Computed values

9R Na in R-3m was studied in r2SCAN (remark: metallic, and in good metals electrons carry most of the heat), where its bulk over shear modulus equals 2.77, its longitudinal sound speed equals 3.35 km/s, its transverse sound speed equals 1.65 km/s, its mean sound speed equals 1.86 km/s, its Debye temperature equals 165 K and its minimum lattice thermal conductivity equals 0.33 W/(m K). In the lab, Na (Im-3m) shows a longitudinal speed of sound of 3.305 km/s and a transverse speed of sound of 1620 m/s. In the lab, Na (phase not stated) shows a Debye temperature of 158 K (calorimetric, low-temperature limit, may be partly transformed to hcp).
Within r2SCAN+rVV10, orthorhombic Sb2O6S in P21212 is found to have a bulk over shear modulus of 1.56, a longitudinal sound speed of 3.41 km/s, a transverse sound speed of 2.00 km/s, a mean sound speed of 2.22 km/s, a Debye temperature of 269 K and a minimum lattice thermal conductivity of 0.68 W/(m K).
monoclinic Sr2CN2I2 in C2/m was studied in r2SCAN+rVV10, where its bulk over shear modulus equals 2.19, its longitudinal sound speed equals 2.57 km/s, its transverse sound speed equals 1.37 km/s, its mean sound speed equals 1.53 km/s, its Debye temperature equals 151 K and its minimum lattice thermal conductivity equals 0.32 W/(m K).
Within r2SCAN, LaPtCuGe2 in P4/nmm (remark: metallic, and in good metals electrons carry most of the heat) is found to have a bulk over shear modulus of 2.33, a longitudinal sound speed of 4.40 km/s, a transverse sound speed of 2.30 km/s, a mean sound speed of 2.57 km/s, a Debye temperature of 287 K and a minimum lattice thermal conductivity of 0.70 W/(m K).
Within r2SCAN, W8Mo in I4/mmm (remark: metallic, and in good metals electrons carry most of the heat) is found to have a bulk over shear modulus of 2.00, a longitudinal sound speed of 5.37 km/s, a transverse sound speed of 2.94 km/s, a mean sound speed of 3.28 km/s, a Debye temperature of 388 K and a minimum lattice thermal conductivity of 0.99 W/(m K).
Within r2SCAN, Sc5Rh4Au in P4/mmm (remark: metallic, and in good metals electrons carry most of the heat) is found to have a bulk over shear modulus of 2.52, a longitudinal sound speed of 5.17 km/s, a transverse sound speed of 2.64 km/s, a mean sound speed of 2.95 km/s, a Debye temperature of 341 K and a minimum lattice thermal conductivity of 0.87 W/(m K).
Within r2SCAN, Pr2Ga in Pnma (remark: metallic, and in good metals electrons carry most of the heat) is found to have a bulk over shear modulus of 2.63, a longitudinal sound speed of 3.25 km/s, a transverse sound speed of 1.63 km/s, a mean sound speed of 1.83 km/s, a Debye temperature of 177 K and a minimum lattice thermal conductivity of 0.38 W/(m K).
Within r2SCAN, rhombohedral Ga5Mg6N in R-3c (remark: metallic, and in good metals electrons carry most of the heat) is found to have a bulk over shear modulus of 2.66, a longitudinal sound speed of 4.80 km/s, a transverse sound speed of 2.40 km/s, a mean sound speed of 2.70 km/s, a Debye temperature of 307 K and a minimum lattice thermal conductivity of 0.78 W/(m K).
tetragonal Ti5B2Sb in I4/mcm was studied in r2SCAN (remark: metallic, and in good metals electrons carry most of the heat), where its bulk over shear modulus equals 1.91, its longitudinal sound speed equals 6.63 km/s, its transverse sound speed equals 3.68 km/s, its mean sound speed equals 4.10 km/s, its Debye temperature equals 499 K and its minimum lattice thermal conductivity equals 1.3 W/(m K).
Within r2SCAN+rVV10, orthorhombic BiSr4SbO in Cmcm is found to have a bulk over shear modulus of 1.47, a longitudinal sound speed of 3.95 km/s, a transverse sound speed of 2.36 km/s, a mean sound speed of 2.61 km/s, a Debye temperature of 249 K and a minimum lattice thermal conductivity of 0.49 W/(m K).
LaPt2GeSb in P21/m was studied in r2SCAN (remark: metallic, and in good metals electrons carry most of the heat), where its bulk over shear modulus equals 3.65, its longitudinal sound speed equals 3.89 km/s, its transverse sound speed equals 1.74 km/s, its mean sound speed equals 1.97 km/s, its Debye temperature equals 212 K and its minimum lattice thermal conductivity equals 0.54 W/(m K).
rhombohedral Sn2CuTeS3 in R-3m was studied in r2SCAN+rVV10, where its bulk over shear modulus equals 2.28, its longitudinal sound speed equals 3.88 km/s, its transverse sound speed equals 2.04 km/s, its mean sound speed equals 2.28 km/s, its Debye temperature equals 235 K and its minimum lattice thermal conductivity equals 0.53 W/(m K).
Within r2SCAN, monoclinic In8Mg2Ca in C2/m (remark: metallic, and in good metals electrons carry most of the heat) is found to have a bulk over shear modulus of 3.68, a longitudinal sound speed of 3.10 km/s, a transverse sound speed of 1.39 km/s, a mean sound speed of 1.56 km/s, a Debye temperature of 159 K and a minimum lattice thermal conductivity of 0.38 W/(m K).
orthorhombic Zn3PdY2 in Pmm2 was studied in r2SCAN (remark: metallic, and in good metals electrons carry most of the heat), where its bulk over shear modulus equals 2.56, its longitudinal sound speed equals 4.28 km/s, its transverse sound speed equals 2.17 km/s, its mean sound speed equals 2.43 km/s, its Debye temperature equals 266 K and its minimum lattice thermal conductivity equals 0.65 W/(m K).
Within r2SCAN, monoclinic Al2GaAs3 in Cc is found to have a bulk over shear modulus of 1.64, a longitudinal sound speed of 5.67 km/s, a transverse sound speed of 3.29 km/s, a mean sound speed of 3.65 km/s, a Debye temperature of 383 K and a minimum lattice thermal conductivity of 0.85 W/(m K).
monoclinic La2O6Se in C2/c was studied in r2SCAN, where its bulk over shear modulus equals 2.66, its longitudinal sound speed equals 5.32 km/s, its transverse sound speed equals 2.66 km/s, its mean sound speed equals 2.99 km/s, its Debye temperature equals 365 K and its minimum lattice thermal conductivity equals 1.0 W/(m K).
hexagonal SnAl3IrY3Ge in P-6 was studied in r2SCAN (remark: metallic, and in good metals electrons carry most of the heat), where its bulk over shear modulus equals 1.41, its longitudinal sound speed equals 5.33 km/s, its transverse sound speed equals 3.22 km/s, its mean sound speed equals 3.56 km/s, its Debye temperature equals 385 K and its minimum lattice thermal conductivity equals 0.87 W/(m K).
monoclinic Al2Ni4Y2Ca in C2/m was studied in r2SCAN (remark: metallic, and in good metals electrons carry most of the heat), where its bulk over shear modulus equals 2.61, its longitudinal sound speed equals 5.17 km/s, its transverse sound speed equals 2.60 km/s, its mean sound speed equals 2.92 km/s, its Debye temperature equals 330 K and its minimum lattice thermal conductivity equals 0.83 W/(m K).
orthorhombic Zn5AgY6 in Cmmm was studied in r2SCAN (remark: metallic, and in good metals electrons carry most of the heat), where its bulk over shear modulus equals 1.88, its longitudinal sound speed equals 4.40 km/s, its transverse sound speed equals 2.45 km/s, its mean sound speed equals 2.73 km/s, its Debye temperature equals 287 K and its minimum lattice thermal conductivity equals 0.64 W/(m K).
Within r2SCAN+U, tetragonal AlGaCoO4 in P4122 is found to have a bulk over shear modulus of 2.26, a longitudinal sound speed of 7.87 km/s, a transverse sound speed of 4.15 km/s, a mean sound speed of 4.64 km/s, a Debye temperature of 642 K and a minimum lattice thermal conductivity of 1.9 W/(m K).
Within r2SCAN, triclinic V4MgCu3O14 in P1 is found to have a bulk over shear modulus of 2.39, a longitudinal sound speed of 5.65 km/s, a transverse sound speed of 2.92 km/s, a mean sound speed of 3.27 km/s, a Debye temperature of 411 K and a minimum lattice thermal conductivity of 1.1 W/(m K).
monoclinic GaCu2Mg3Ca2 in Cm was studied in r2SCAN (remark: metallic, and in good metals electrons carry most of the heat), where its bulk over shear modulus equals 1.87, its longitudinal sound speed equals 4.63 km/s, its transverse sound speed equals 2.59 km/s, its mean sound speed equals 2.88 km/s, its Debye temperature equals 307 K and its minimum lattice thermal conductivity equals 0.70 W/(m K).
cubic Mn23Tb6 in Fm-3m was studied in r2SCAN (remark: metallic, and in good metals electrons carry most of the heat), where its bulk over shear modulus equals 1.16, its longitudinal sound speed equals 4.52 km/s, its transverse sound speed equals 2.86 km/s, its mean sound speed equals 3.15 km/s, its Debye temperature equals 359 K and its minimum lattice thermal conductivity equals 0.83 W/(m K).
Within r2SCAN+rVV10, orthorhombic VCs3S4 in Pnma is found to have a bulk over shear modulus of 2.88, a longitudinal sound speed of 2.86 km/s, a transverse sound speed of 1.39 km/s, a mean sound speed of 1.56 km/s, a Debye temperature of 144 K and a minimum lattice thermal conductivity of 0.30 W/(m K).